Crystal & Space group & Case & Functional & Calculated band gap [eV] & measured \\
\hline
orthorhombic InAl3P2As2 & Cmm2 & - & optB88-vdW & 1.45 & - \\
trigonal Sc2SnN3 & P-3m1 & - & v2-sregTM & 0.00 & - \\
MgCdSc3Ag & I4/mmm & +1% biaxial strain in the (110) plane & hybrid DFT (HSE06) & 0.00 & - \\
rhombohedral Sc4IrAg2Zn & R-3m & P = 12 GPa & OFR2 & 0.00 & - \\
tetragonal Co2CuAl4 & I4/mmm & - & DFT (r2SCAN) & 0.00 & - \\
wurtzite aluminium nitride & P63mc & - & DFT (PBEsol) & 4.11 & band gap = 6.23 eV (300 K) \\
Pb2SSe & - & sheet, +0.8% biaxial strain in its plane & HSEsol & 1.87 & - \\
MnAl2 & P4/mmm & spins parallel & hybrid DFT (HSE06) & 0.00 & - \\
orthorhombic Ni2GeSi & Pmc21 & +0.8% [100] uniaxial strain & DFT (PBEsol) & 0.00 & - \\
delafossite YCuO2 & R-3m & +3% (0001) biaxial strain, out-of-plane dimension fixed & OFR2 & 2.61 & unstrained YCuO2 (phase not stated): optical gap = 3.5 eV \\
Ga2NAs & R3m & +1.6% biaxial strain in the (0001) plane, other dimensions held & DFT (PBEsol) & 0.00 & - \\
monoclinic Gd2Mn2O7 & C2/m & -1.2% [100] uniaxial strain & DFT (PBEsol) & 0.00 & - \\